Simulation summary

a-Zr0.50Si0.50/Si (contact sample 1, dopant: B_Si, plane 3, site 1, NN: 4 Si) by a tunnelling model on r2SCAN (VASP, relaxed) -> common logarithm of the specific contact resistance ρc in Ω·cm² -9.31
B-doped a-Ti0.33Si0.67/Si contact (sample 4, dopant on Si site 11 in the film, coordination 5 Ti + 3 Si) by PET-MAD (a learned potential, unrelaxed) -> E_seg (bulk → site) -0.938 eV
S hopping along Si³⁺-O-Si⁴⁺ at a Si(110)/SiO2 interface, model C (across 32: Si-O-Si 155°) by r2SCAN (VASP, on a learned potential's structure) -> reaction energy of the hop -0.481 eV, migration energy 0.306 eV
Ru (10-11) GB whose interstitial sites 1 and 2 are occupied by C and O solutes respectively by r2SCAN (our DFT code, on a learned potential's structure) -> specific resistance γR 0.9289 fΩ m²
a Σ13(510) grain boundary in Mo with O in hole 1 and C in hole 3 by DFT (r2SCAN) -> mean segregation energy ΔE_seg per point defect -1.59 eV, grain-boundary energy γGB -0.0621 J/m^2, excess volume per unit area 0.719 Å, specific resistance γR 1.111 fΩ m²
B for Si in plane 2 (site 1, with 4 Si as neighbours) at a contact of amorphous Ni0.50Si0.50 on Si, sample 2 by PET-MAD (a learned potential, unrelaxed) -> E_seg (bulk → site) -0.0862 eV
C dopant occupying void site 3, surrounded by 1 Ti and 4 Si atoms, in the film of amorphous-Ti0.50Si0.50-on-Si contact sample 2 by PET-MAD (a learned potential, unrelaxed) -> E_seg (bulk → site) -0.0929 eV
a-Ti0.50Si0.50/Si (contact sample 3, dopant: In_Si, plane 3, site 2, NN: 4 Si) by a tunnelling model on r2SCAN (VASP, relaxed) -> common logarithm of the specific contact resistance ρc in Ω·cm² -8.96
Ga-doped a-Ti0.50(Si,Ge)0.50/Si0.5Ge0.5 contact (sample 11, dopant on Ge site 11 of the film, next to 5 Ti, 2 Ge and 1 Si) by DFT (r2SCAN) -> dopant-induced volume change -2.70 Å³, energy remaining after the dopant is removed -0.00045 eV, abs(ΔV) remaining after removal of the dopant 0.54 Å³
B for Ge in the film (site 6, with 3 Ti, 1 Ge and 2 Si as neighbours) at a contact of amorphous Ti0.33(Si,Ge)0.67 on Si0.5Ge0.5, sample 3 by PET-MAD (a learned potential, unrelaxed) -> E_seg (bulk → site) -0.187 eV
Σ = 5 (310) molybdenum grain boundary modeled in a 3-fold cell with oxygen segregated to the spacious substitutional site by PET-MAD (a learned potential) -> mean segregation energy ΔE_seg per point defect 0.244 eV, excess volume per unit area 0.494 Å
C-doped Ru (10-12) GB (interstitial site 2) by PET-MAD (a learned potential) -> mean segregation energy ΔE_seg per point defect -0.798 eV, excess volume per unit area 0.332 Å
a Σ19(331) grain boundary in Rh with B in hole 3 and B for its roomy atom and Si for its tight atom, in a 2-fold cell by PET-MAD (a learned potential) -> mean segregation energy ΔE_seg per point defect -0.364 eV, grain-boundary energy γGB 0.655 J/m^2, excess volume per unit area 1.08 Å
Σ = 5 (210) rhodium grain boundary with sulfur segregated to both interstitial void 1 and the spacious substitutional site by PET-MAD (a learned potential) -> mean segregation energy ΔE_seg per point defect -1.79 eV, excess volume per unit area 2.77 Å
Al migration along the Si⁰–Si²⁺–O path at the Si(110)/SiO2 interface (model A, entry 66, Si–Si distance 2.34 Å, Si–O–Si angle 151°) by r2SCAN (VASP, on a learned potential's structure) -> formation energy referenced to the atom in crystalline Si 2.64 eV, migration energy 0.336 eV
Sb hopping along Si³⁺-O-Ge(for Si⁴⁺) at a Si(001)/SiO2 interface, model B (across 10: Si-O-Si 138°) by PET-MAD (a learned potential) -> reaction energy of the hop -1.24 eV, migration energy 0.314 eV
phosphorus dopant replacing silicon at site 2 of plane 1, next to 2 Ti, 2 Ge and 2 Si atoms, at the interface between Si0.5Ge0.5 and amorphous Ti0.33(Si,Ge)0.67 (sample 4) by PET-MAD (a learned potential, unrelaxed) -> E_seg (bulk → site) -0.293 eV
Ge hopping along Si³⁺-O-Ge(for Si⁴⁺) at a Si(110)/SiO2 interface, model A (across 1: Si-O-Si 125°) at -0.1% strain by r2SCAN (VASP, relaxed) -> formation energy referenced to the atom in crystalline Si 3.95 eV, reaction energy of the hop -1.39 eV
B-decorated Σ9(221) GB of Co (interstitial position 1) by r2SCAN (VASP) -> mean segregation energy ΔE_seg per point defect -1.71 eV
oxygen on Ni(111) at +4.85% strain by the mean of r2SCAN and BEEF-vdW (remark: may be unconverged) -> work function shift at 1/4 ML coverage 0.84 eV
Se-doped a-Ti0.33(Si,Ge)0.67/Si0.5Ge0.5 contact (sample 2, dopant on Ge site 3 in plane 1, next to 1 Ti, 2 Ge and 1 Si) by r2SCAN (our DFT code, unrelaxed) -> E_seg (bulk → site) -1.62 eV, electron injection barrier shift -0.609 eV
O hopping along Si²⁺-NH(for O)-Si⁴⁺ at a Si(001)/SiO2 interface, model B (across 20: Si-O-Si 149°) at +6.0% strain with charge +1 by PET-MAD (a learned potential) -> formation energy (references: atom in bulk crystalline Si, host with the same charge) 2.63 eV, migration energy 1.35 eV
arsenic jump along the Si⁰-Si¹⁺-O linkage (entry 26, Si-Si = 2.33 Å, Si-O-Si = 137°) in model G of a thick Si(001)-SiO2 interface by hybrid DFT (HSE06) -> formation energy referenced to the atom in crystalline Si 2.77 eV, reaction energy of the hop -0.765 eV, migration energy 0.724 eV
O-covered Ru(0001) prepared by dosing 1000 L of O2 at 700 K by BEEF-vdW (VASP) -> differential O adsorption energy at the final coverage -1.30 eV, mean adsorption energy of oxygen -2.12 eV
O adsorbed on monolayer Pt on Ag(111) under +3% strain by PET-MAD (a learned potential) -> adsorption energy of atomic oxygen at 1/4 monolayer coverage -3.10 eV, oxygen adsorption energy for the coverage step from 1/4 to 1/2 ML -2.05 eV, adsorption energy E_ads of the O added between 1/2 and 1 ML -0.429 eV, O–surface stretching frequency at 1/4 ML 295 1/cm
substitutional Sb on Si site 4 (1 Ti and 4 Si neighbors) in layer 3 of the a-Ti0.50Si0.50/Si interface (sample 1) by r2SCAN (VASP, relaxed) -> E_seg (bulk → site) -0.844 eV, electron injection barrier shift 0.126 eV, dopant-induced volume change 7.84 Å³
Si diffusion via the O–Si⁴⁺–O path at the +0.7%-strained SiO2/Si(001) interface (model A, hop around site 28, ∠Si–O–Si = 148° and 148°) by PET-MAD (a learned potential) -> reaction energy of the hop -0.403 eV, migration energy 0.866 eV
O/Pd(111) (ε = -4.5%) by HSE06 (VASP, free layers: 2, layers: 4) -> adsorption energy of atomic oxygen at 1/4 monolayer coverage -0.567 eV, work function shift at 1/4 ML coverage 0.67 eV
CF3COF leaving F3Si-OCF2CF3 by CCSD(T) at the basis limit -> reaction barrier height ΔE‡ 1.450 eV, energy of reaction -0.185 eV
a Σ17(223) grain boundary in Cu with S in hole 1 by PET-MAD (a learned potential) -> mean segregation energy ΔE_seg per point defect 0.239 eV, grain-boundary energy γGB 0.858 J/m^2, excess volume per unit area 0.701 Å
Ga-doped a-Ti0.50Si0.50/Si contact (sample 1, dopant on Si site 5 in the film, coordination 5 Ti + 3 Si) by r2SCAN (VASP, unrelaxed) -> E_seg (bulk → site) -0.63 eV, electron injection barrier shift 0.0173 eV
Mo Σ5(310) GB with two C interstitials (sites 1 and 3) and substitutional S (compressed site) by PET-MAD (a learned potential) -> mean segregation energy ΔE_seg per point defect -1.83 eV, excess volume per unit area 1.46 Å